DFT results

compound	symmetry	case	theory	remark	energy relative to the unstrained cell [meV/atom]	uniaxial stress, positive in tension [GPa]
AgAu2Sn	Pmm2	+3.6% uniaxial strain along [010]	LDA	doubtful: the k-mesh, or the interpolation on it, may be too coarse	3.793	1.405